Computed values

[DFT (r2SCAN)] orthorhombic La3Pt2Cu2Si4 (Immm, #71): nearest-neighbour Cu–Si distance = 2.38 Å, nearest-neighbour Pt–Si distance = 2.49 Å, nearest-neighbour La–Cu distance = 3.19 Å, nearest-neighbour La–Si distance = 3.19 Å
[r2SCAN+rVV10] KPu4Cl12 (Im-3): nearest-neighbour Pu–Cl distance = 2.75 Å, nearest-neighbour K–Cl distance = 3.53 Å
[DFT (r2SCAN)] Y2ScAl2 (P4/mbm): Al–Al nearest-neighbor distance = 2.64 Å, nearest-neighbour Sc–Al distance = 3.04 Å, nearest-neighbour Y–Al distance = 3.07 Å
[DFT (r2SCAN)] monoclinic Na2Mn2VSe6 (C2/m, #12): nearest-neighbour Mn–Se distance = 2.53 Å, nearest-neighbour V–Se distance = 2.56 Å, nearest-neighbour Na–Se distance = 2.95 Å
[DFT (r2SCAN)] CmMnSbO (P4/nmm): minimum Cm–O interatomic distance = 2.35 Å, nearest-neighbour Mn–Sb distance = 2.71 Å
[DFT (r2SCAN)] hexagonal Hf4AlC2O (P-6m2, #187): nearest-neighbour Hf–C distance = 2.21 Å, nearest-neighbour Hf–O distance = 2.42 Å, nearest-neighbour Hf–Al distance = 2.98 Å
[DFT (r2SCAN)] Na2Cu2MnTe4 (C2/m): nearest-neighbour Cu–Te distance = 2.60 Å, nearest-neighbour Mn–Te distance = 2.80 Å, nearest-neighbour Na–Te distance = 3.23 Å
[r2SCAN+rVV10] cubic Cu3MoTe4 (P-43m, #215): nearest-neighbour Cu–Te distance = 2.57 Å, nearest-neighbour Mo–Te distance = 2.62 Å